Calculated properties

At the transition-state theory on optB88-vdW//r2SCAN+rVV10 level, the reaction Mo(CO)6 → Mo(CO)5* + CO* at a full inhibitor layer of ethanethiol (bound by EtSH → C2H5S* + ½ H2; 5.9 per nm²), less one molecule per cell, on bare Mo(110) (1.54 nm² cell, gas at 10 Pa) (remark: not checked against measurements; from a constrained structure, not a true saddle; the inhibitors move aside, over an unknown barrier; the top may be a constrained point on the way into the layer; with estimated vibrations) shows a log10 of the rate constant of the reaction from the adsorbed state in s⁻¹ (250 °C) of -0.4. At the transition-state theory on optB88-vdW//r2SCAN+rVV10 level, the reaction N-[C3H7Cl2Si]* + MoO2Cl2 → N-MoOCl2(O[C3H7Cl2Si])* at a full inhibitor layer of trichloro(propyl)silane (bound by Si(nPr)Cl3 + H* → SiC3H7Cl2* + HCl; 2.6 per nm²), less one molecule per cell, on a-Si₃N₄ with an areal density of 4.3 per nm² for NH₂ and 4.3 per nm² for NH (1.16 nm² cell, gas at 10 Pa) (remark: not checked against measurements; an unconfirmed saddle; its edge-sharing tetrahedra may be unusually reactive; one patch of a glass that a learned potential made; the slab has a lower form; with estimated vibrations) shows a log10 of the rate constant of the reaction from the adsorbed state in s⁻¹ (400 °C) of -3.4. According to transition-state theory on HSE06-D3(BJ)//r2SCAN+rVV10, the reaction [C6H4N3]* + MoO2Cl2 → Cl* + [C6H4N3]MoO2Cl at a full inhibitor layer of benzotriazole (bound by benzotriazole + OH* → C6H4N3* + H2O; 2.1 per nm²), less one molecule per cell, on amorphous SiO2 with 4.1 OH per nm² (1.45 nm² cell, gas at 10 Pa) (remark: not checked against measurements; an unconfirmed saddle; one patch of a glass that a learned potential made; the reference layer relaxed to a lower form; the slab has a lower form; with estimated vibrations) has a log10 of the rate constant of the reaction from the adsorbed state in s⁻¹ (400 °C) of 1.5. According to transition-state theory on optB88-vdW//r2SCAN+rVV10, the reaction [C4H9S]* + RuCpEt(CO)2 → Et* + [C4H9S]Ru(C5H5)(CO)2 (RuCpEt(CO)2 = dicarbonyl(cyclopentadienyl)(ethyl)ruthenium) at a full inhibitor layer of butanethiol (bound by BuSH → C4H9S* + ½ H2; 5.7 per nm²) on Ru (0001), bare (1.57 nm² cell, gas at 10 Pa) (remark: not checked against measurements; from a constrained structure, not a true saddle; with estimated vibrations) has a log10 of the rate constant of the reaction from the adsorbed state in s⁻¹ (250 °C) of -45.9. According to transition-state theory on rev-vdW-DF2//r2SCAN+rVV10, the reaction O-[C3H9Si]* + HfCp2Me2 → O-Hf(C5H5)2Me* + [C3H9Si]Me (HfCp2Me2 = bis(cyclopentadienyl)dimethylhafnium) at a full inhibitor layer of (dimethylamino)trimethylsilane (bound by SiMe3(NMe2) + H* → SiC3H9* + C2H7N; 2.5 per nm²) on a-HfO₂ (6.7 OH/nm²) (1.19 nm² cell, gas at 10 Pa) (remark: not checked against measurements; from a constrained structure, not a true saddle; one patch of a glass that a learned potential made; with estimated vibrations) has a log10 of the rate constant of the reaction from the adsorbed state in s⁻¹ (250 °C) of -24.9. According to transition-state theory on optB88-vdW//r2SCAN+rVV10, the reaction Ru(tmm)(CO)3 → C7H5O3Ru* + H* (by C-H scission; Ru(tmm)(CO)3 = tricarbonyl(trimethylenemethane)ruthenium) at a full inhibitor layer of acetic acid (bound by AcOH → C2H3O2* + ½ H2; 7.4 per nm²), less one molecule per cell, on W (110), bare (1.48 nm² cell, gas at 10 Pa) (remark: not checked against measurements; a lower path may exist; with estimated vibrations) has a log10 of the rate constant of the reaction from the adsorbed state in s⁻¹ (250 °C) of -17.8. At the transition-state theory on HSE06-D3(BJ)//r2SCAN+rVV10 level, the reaction O-[C4H12NSi]* + Ru(EtCp)2 → O-Ru(EtCp)* + [C4H12NSi]EtCp* (Ru(EtCp)2 = bis(ethylcyclopentadienyl)ruthenium) at a full inhibitor layer of bis(dimethylamino)dimethylsilane (bound by SiMe2(NMe2)2 + H* → SiC4H12N* + C2H7N; 2.3 per nm²), less one molecule per cell, on hydroxylated monoclinic ZrO2(-111), with 4.5 bridging OH per nm² (1.33 nm² cell, gas at 10 Pa) (remark: not checked against measurements; from a constrained structure, not a true saddle; with estimated vibrations) shows a log10 of the rate constant of the reaction from the adsorbed state in s⁻¹ (250 °C) of -57.1. At the transition-state theory on rev-vdW-DF2//r2SCAN+rVV10 level, the reaction SiCl4 → SiCl3* + Cl* on amorphous Al2O3 with 7.2 OH per nm² (1.11 nm² cell, gas at 10 Pa) (remark: this method missed its lab check on sticking probabilities; a higher saddle may lie on the way; includes a surface proton's move; one patch of a glass that a learned potential made; other bonds change too; the slab has a lower form; with estimated vibrations) shows a log10 of the rate constant of the reaction from the adsorbed state in s⁻¹ (250 °C) of 10.7. At the transition-state theory on HSE06-D3(BJ)//r2SCAN+rVV10 level, the reaction BuPO3H2 → O2P(OH)Bu* + H* (by O-H scission, opening one of the surface's Si-Si bonds; BuPO3H2 = butylphosphonic acid) on Si(100)-(2×1) with H-Si-Si-H surface dimers (one H per dimer atom) (1.18 nm² cell, gas at 10 Pa) (remark: r2SCAN+rVV10 missed its lab check on sticking probabilities; a lower path may exist; with estimated vibrations) shows a log10 of the rate constant of the reaction from the adsorbed state in s⁻¹ (250 °C) of 2.0. According to transition-state theory on rev-vdW-DF2//r2SCAN+rVV10, the reaction [C2H6N]* + Ru(EtCp)(dmpd) → dmpd* + [C2H6N]Ru(EtCp)* (Ru(EtCp)(dmpd) = (2,4-dimethylpentadienyl)(ethylcyclopentadienyl)ruthenium) at a full inhibitor layer of bis(dimethylamino)dimethylsilane (bound by SiMe2(NMe2)2 → SiC4H12N* + C2H6N*; 1.1 per nm²), less one molecule per cell, on clean TiN (100) facet (1.78 nm² cell, gas at 10 Pa) (remark: not checked against measurements; a structure isn't fully relaxed; from a constrained structure, not a true saddle; its electronic state is in doubt; with estimated vibrations) has a log10 of the rate constant of the reaction from the adsorbed state in s⁻¹ (250 °C) of -24.1. At the transition-state theory on rev-vdW-DF2//r2SCAN+rVV10 level, the reaction EtOH → C2H5O* + H* (by C-H scission; EtOH = ethanol) on Cu (111), bare (0.88 nm² cell, gas at 10 Pa) (remark: this method missed its lab check on sticking probabilities; with estimated vibrations) shows a log10 of the rate constant of the reaction from the adsorbed state in s⁻¹ (250 °C) of 1.6. According to transition-state theory on rev-vdW-DF2//r2SCAN+rVV10, the reaction Hf(OtBu)4 → Hf(OtBu)3* + OtBu* (Hf(OtBu)4 = tetrakis(tert-butoxo)hafnium) on a-Ta₂O₅ (4.7 OH/nm²) (1.27 nm² cell, gas at 10 Pa) (remark: this method missed its lab check on sticking probabilities; crowded by its periodic images; one patch of a glass that a learned potential made; the slab has a lower form; with estimated vibrations) has a log10 of the rate constant of the reaction from the adsorbed state in s⁻¹ (250 °C) of 3.8. According to transition-state theory on HSE06-D3(BJ)//r2SCAN+rVV10, the reaction Ru(acac)3 → Ru(acac)2* + acac* (Ru(acac)3 = tris(acetylacetonato)ruthenium) on amorphous TiO2 with 4.1 OH per nm² (1.46 nm² cell, gas at 10 Pa) (remark: r2SCAN+rVV10 missed its lab check on sticking probabilities; a lower, reacted state exists; one patch of a glass that a learned potential made; with estimated vibrations) has a log10 of the rate constant of the reaction from the adsorbed state in s⁻¹ (250 °C) of -2.3.